DFT results

We ran HSE06 on a Ge dangling bond (backed by two Ge and one Si) near the interface of SiO2 on relaxed Si0.25Ge0.75(001) (0.5 Å into the Si0.25Ge0.75 from interface 2, total charge 0, reaction: Ge-H + H2O → Ge-OH + H2) (remark: one path at one site in one model; the products have a lower arrangement; not checked against measurements) and found that its relative energy of the final state (zero = neutral passivated site alone + H₂O gas) is 1.00 eV.